Simulation summary

amorphous In-Ga-Zn oxide (In:Ga:Zn = 3:1:2), O atom (bonded to 1 In and 2 Zn; 3.65 Å from the defect) at an O vacancy holding one H (charge +1; as H on metal; the missing O was bonded to 1 In, 1 Ga and 2 Zn; nearest metals Ga at 1.7 Å, In at 2.2 Å, Zn at 2.9 Å, Zn at 3.0 Å and Zn at 3.0 Å)
functional: HSE06 on r²SCAN geometries
remark: such values missed their lab check; a learned potential made the glass; includes a lasting rearrangement of the glass
¹⁷O QCC (C_Q): 2.63 MHz

MFM capacitor at V = 0 (film: Pca21 Hf0.5Zr0.5O2 (001), both electrodes: W (110)), 8 cation planes thick, ordered alloy, bcc W strained to fit the film, abrupt single-domain model, polarization counted from cubic fluorite, with 1/2 H added for each outermost cation at its top interface, polarized toward the top interface, planes counted from the interface that the polarization points away from
functional: r²SCAN+rVV10
remark: not checked against measurements
mean Bader charge per cation in cation plane 1: 2.45 e
mean Bader charge per cation in cation plane 2: 2.67 e
mean Bader charge per cation in cation plane 3: 2.67 e
mean Bader charge per cation in cation plane 4: 2.67 e
mean Bader charge per cation in cation plane 5: 2.67 e
mean Bader charge per cation in cation plane 6: 2.67 e

vacuum-separated ZrO2 (110) slab containing 8 cation planes and constructed from the non-centrosymmetric orthorhombic structure (space group Pca2_1), polar axis c, at -3% biaxial strain, bare
functional: r²SCAN+rVV10
remark: this method missed its lab check; it may have no barrier to the lower form; only metastable
percent change in the distance between cation planes 7 and 8 with respect to the bulk (counting from the side with the higher vacuum level): -13.5 %

gas-phase reaction AuCl(PF3) → AuCl + PF3
functional: CCSD(T)//PBE0-D3(BJ)
enthalpy of bond dissociation at 298 K: 225.3 kJ mol⁻¹

the reaction CH3CCH3* + O* → CH3CCH2* + OH* on W(110)
functional: harmonic transition-state theory on optB88-vdW//rev-vdW-DF2
remark: the same calculation in rev-vdW-DF2 missed its lab check on barriers
base-10 logarithm of the per-site forward rate constant in s⁻¹ at 200 °C and unit coverages: 0.8
base-10 logarithm of the per-site forward rate constant in s⁻¹ at 300 °C and unit coverages: 2.9
base-10 logarithm of the per-site forward rate constant in s⁻¹ at 400 °C and unit coverages: 4.4
log10 of the reverse rate constant in s⁻¹ at 300 °C, per site at unit coverages: 4.0

CH2CCHCCH adsorbed on Al-terminated theta-CuAl2(001)
functional: detailed balance with unit sticking on optB88-vdW//rev-vdW-DF2
remark: the same calculation in rev-vdW-DF2 missed its lab check on binding energies
log10 of the rate constant for desorption in s⁻¹ at 200 °C: -16.7
log10 of the rate constant for desorption in s⁻¹ at 300 °C: -10.2
log10 of the rate constant for desorption in s⁻¹ at 400 °C: -5.7

the gas-phase dissociation HfCpCl2 → HfCpCl + Cl
functional: ωB97M-V//ωB97X-D3(BJ)
remark: not checked against measurements; a ground state's spin is unsure; spin-contaminated
BDE at 0 K: 5.17 eV

Ru(0001) (clean) vs. a-HfO2 (6.7 OH nm⁻²), initial uptake of tricarbonyl(trimethylenemethane)ruthenium after the inhibitor bis(dimethylamino)dimethylsilane (100 Pa; a layer with a one-molecule gap in each cell wherever it stays), precursor at 10 Pa
functional: transition-state theory on optB88-vdW//r²SCAN+rVV10 (no better than guessing on published processes)
remark: r2SCAN+rVV10 missed its lab check on sticking probabilities; first steps on ideal surfaces, not a film's selectivity; one patch of a glass that a learned potential made; this approach missed its lab check on selectivity; uptake on HfO2 is rough; uptake on Ru(0001) may be too high
log10 of the ratio of the uptake rate on Ru(0001) to that on HfO2 at 150 °C: 12.2
log10 of the ratio of the uptake rate on Ru(0001) to that on HfO2 at 250 °C: 10.6
log10 of the ratio of the uptake rate on Ru(0001) to that on HfO2 at 350 °C: 9.5

elemental silicon, As–N defect pair (AsSi–NSi), charge 0, C3v symmetry, atom: the defect's N, with 3 Si as neighbours
functional: r2SCAN
single-atom spring constant k_max along the stiffest direction with all other atoms clamped: 20.0 eV/Å²
on-site force constant along the intermediate principal axis (all other atoms fixed): 19.5 eV/Å²
self-force constant along the softest principal axis with the rest of the lattice frozen: 5.95 eV/Å²

an O vacancy near the interface of amorphous HfO2 on amorphous Al2O3, 1.9 Å into the amorphous Al2O3 from interface 1, total charge +2, reaction: H in the O vacancy + H on a nearby anion → the vacancy + H2
functional: r2SCAN
remark: one path at one site in one model; only H's modes are counted, with one too many at the saddle; not checked against measurements
ZPE correction to the forward barrier (H): -0.103 eV
zero-point energy of the transition state minus that of the reactant state, with deuterium: -0.073 eV
zero-point energy correction to the reverse barrier for hydrogen: -0.024 eV
ZPE(transition state) − ZPE(final state) for deuterium: -0.017 eV
ΔE_ZPE (reaction, H): -0.079 eV
change in reaction energy due to zero-point energy, deuterated: -0.056 eV

the gas-phase oxidative addition Pt(acac)2 + SiH4 → PtH(SiH3)(acac)2, acac: acetylacetonate
functional: transition-state theory with Eckart tunneling on r²SCAN-D4//ωB97X-D3(BJ)
remark: the same calculation in ωB97M-V missed its lab check on rates; may be far slower at low pressure
log10 k at 100 °C (high-pressure limit, k in cm³ molecule⁻¹ s⁻¹): -26.6
log10 k at 200 °C (high-pressure limit, k in cm³ molecule⁻¹ s⁻¹): -23.6
log10 k at 300 °C (high-pressure limit, k in cm³ molecule⁻¹ s⁻¹): -21.5
log10 k at 400 °C (high-pressure limit, k in cm³ molecule⁻¹ s⁻¹): -20.1

asymmetric (2 -1 2)/(3 -7 14) grain boundary with a misorientation of 39° in C11b MoSi2
functional: r2SCAN
remark: not checked against measurements; a lower structure may exist
GBE: 2.39 J/m²

methylated amorphous SiO2 as a model for SiOCH, with 2.8 Si–CH3 nm⁻² and 1.4 OH nm⁻², reaction [CO2]H* + RuO4 → [CO2]ORuO2(OH)* at a full inhibitor layer of HCOOH (bound by HCOOH + OH* → CHO2* + H2O; 1.4 per nm²), less one molecule per cell,, 1.45 nm² cell
functional: optB88-vdW//r²SCAN+rVV10
remark: not checked against measurements; one patch of a glass that a learned potential made; the slab may have a lower form
apparent barrier (transition state vs. separated reactants): 0.25 eV
activation barrier relative to the adsorbed state: 0.90 eV
reaction energy before product desorption, relative to the separated reactants: -1.70 eV

formation of Ga(SiH2CH3)(CH3)2 from Ga(CH3)3 and SiH2 via gas-phase insertion
functional: ωB97M-V//ωB97X-D3(BJ)
298 K reaction enthalpy: -236.1 kJ mol⁻¹
molar Gibbs energy change on reaction at 100 °C and a pressure of 1 bar: -184.6 kJ mol⁻¹
molar Gibbs energy change on reaction at 200 °C and a pressure of 1 bar: -170.5 kJ mol⁻¹
molar Gibbs energy change on reaction at 300 °C and a pressure of 1 bar: -156.4 kJ mol⁻¹
molar Gibbs energy change on reaction at 400 °C and a pressure of 1 bar: -142.4 kJ mol⁻¹

aluminium nitride, substitutional C impurity at the Al site (CAl), charge +1, no free-carrier scattering, 1e20 defects/cm³, averaged over directions
functional: PBEsol (partly with r²SCAN force constants) + T-matrix and Boltzmann transport
remark: the same calculation in r2SCAN missed its lab check on dopants that give free carriers; the defect's scattering is probably a little low
lattice thermal conductivity at 300 K with a boundary scattering length of 20 nm: 29.4 W/(m·K)
lattice thermal conductivity at 300 K with a boundary scattering length of 100 nm: 68.4 W/(m·K)
lattice thermal conductivity at 300 K with a boundary scattering length of 1000 nm: 137 W/(m·K)

SiN_ads → N_ads + Si_ads step on the Si-terminated TaSi2(10-12) surface
functional: rev-vdW-DF2
remark: this method missed its lab check
forward activation barrier from the adsorbed reactant: 1.03 eV

heavily doped InGaZnO4 (R3m) in which 1.4×10²¹ germanium atoms per cm³ replace 11.1% of the zinc atoms, crystal with Ga and Zn in separate layers, periodic array of neutral dopants, at the undoped r2SCAN lattice, no spin-orbit coupling
functional: TASK on r²SCAN geometries
remark: not checked against measurements
calculated E_g (undoped host): 2.671 eV

gaseous W(CO)3(N2)⁺, doublet, cation of: tricarbonyl(dinitrogen)tungsten
functional: ωB97M-V//ωB97X-D3(BJ)
relative electronic energy of the quartet state (doublet = 0): 0.24 eV

gaseous GeH3Cl, name: chlorogermane
functional: binary-encounter-Bethe (BEB) theory on Hartree-Fock orbitals with an ωB97M-V threshold
remark: not checked against measurements
total electron ionization cross section at 12 eV: 0.171 Å²
total electron ionization cross section at 15 eV: 1.13 Å²
total electron ionization cross section at 20 eV: 3.20 Å²
total electron ionization cross section at 30 eV: 5.84 Å²
total electron ionization cross section at 50 eV: 7.65 Å²
total electron ionization cross section at 70 eV: 7.81 Å²

uncovered (111) face of copper, F atom (bonded to Al, and to Cu of the surface; one of 2 alike) of intact adsorbed AlF3, coverage 1.14 per nm²
functional: RPBE ΔSCF on r²SCAN+rVV10 geometries
remark: not checked against measurements
BE(F 1s) + Φ(adsorbate-free surface) − BE(F 1s, F bonded to Al in AlF3 gas): -4.17 eV

one Cu adatom on freestanding perfect 1H-WSe2 monolayer with the in-plane lattice expanded by 4% biaxially
functional: rev-vdW-DF2 on r²SCAN+rVV10 geometries
remark: the same calculation in r2SCAN+rVV10 missed its lab check
E_bind at the most favourable binding site, free-atom reference, positive when bound: 1.06 eV
transition-state energy relative to the isolated atom, for passage through the sheet: -0.03 eV

gas-phase dissociative electron attachment e⁻ + Ta(OEt)5 → Ta(OEt)4⁻ + OEt
functional: PBE0-D3(BJ)//ωB97X-D3(BJ)
remark: not checked against measurements; a structure keeps a stray imaginary mode
thermochemical threshold E_th(0 K): 3.70 eV

barium-doped tetragonal Hf0.5Zr0.5O2 (space group P42/nmc) with Ba on 6.25% of its cation sites and compensating vacancies on 3.12% of its O sites, clamped to the polar phase's (001) plane at -2% biaxial strain, in its own lowest orientation, one quasi-random Hf15Zr15Ba2O62 cell
functional: r²SCAN+rVV10
remark: the tetragonal cell is distorted, and is tetragonal only on average
O effective coordination number: 3.3
average first-shell bond length of O: 2.136 Å

GaN (P63mc), wurtzite structure, in shear on (10-10) along [-12-10], other stresses relaxed
functional: r2SCAN
lowest phonon frequency at 24.5% shear strain (small-supercell wavevectors, translational modes excluded, negative if imaginary): 2.96 THz

a single W adatom on one layer of pseudomorphic Ti on Ta(110)
functional: RPBE
remark: the same calculation in r2SCAN+rVV10 missed its lab check on metal adatoms; the added element's arrangement is assumed
energy change on adsorbing an isolated atom on the surface (negative if bound): -5.219 eV

reaction Ni(EtCp)* + O* → Ni* + cyclo[C(CH2CH3)(O)CHCHCHCH]* on Ni(111)
functional: RPBE//rev-vdW-DF2
remark: close to its periodic image, so may depend on the cell's size; DFT didn't follow the whole path
E_TS − E_IS, with the reactants adsorbed separately as the initial state: 2.71 eV

formation of the MnOF⁺/F⁻ ion pair in electron collisions with free MnOF2 molecules
functional: r²SCAN-D4//ωB97X-D3(BJ)
remark: not checked against measurements
thermochemical threshold E_th(0 K): 11.40 eV

Sc-substituted wurtzite AlN (27.1% cation-site substitution), stress-free, one quasi-random Al35Sc13N48 cell
functional: r²SCAN+rVV10
remark: this method missed its lab check
thickness-extensional coupling factor squared, k_t²: 16.3 %

ordered Hf0.5Zr0.5O2 (P-1), substitutional B impurity at the Zr site (BZr), an ordered alloy, with chemical potentials relative to the elements of 0 eV for B and 0 eV for Zr
functional: r²SCAN with HSE06 band edges + a polaron self-interaction correction
remark: not checked against measurements
formation energy at the VBM for charge state 0: 7.21 eV

gaseous MoF2Cl3⁺, cation of: trichlorodifluoromolybdenum
functional: ωB97M-V//ωB97X-D3(BJ)
lowest-energy spin multiplicity: 1

ScAgSn intermetallic (P-62m), r2SCAN structure
functional: LAK
ρ₀λ product along a (constant mean free path approximation): 90.7 ×10⁻¹⁶ Ω m²
ρ₀λ product along c (constant mean free path approximation): 42.9 ×10⁻¹⁶ Ω m²
resistivity times electron mean free path (same λ for all states, from the directional mean of the conductivity): 66.1 ×10⁻¹⁶ Ω m²

magnesium monoxide, vacancy–H defect pair (Va_Mg–H_i), charge +1, spin 1, about Cs symmetry, nucleus: O with 5 Mg at 2.12 to 2.24 Å, with the most spin
functional: HSE06
remark: HSE06, which gave the structure, may spread the hole too far
isotropic part of the ¹⁷O hyperfine tensor: -22.5 MHz
axial component of the ¹⁷O hyperfine tensor, (A∥ − A_iso)/2: -56.4 MHz
e²qQ/h for ¹⁷O: -14.3 MHz
EFG asymmetry parameter η: 0.02
spin density integrated over the atom's Voronoi cell: 0.764 electrons
N_s↑ − N_s↓ in the atom's PAW sphere: 0.011 electrons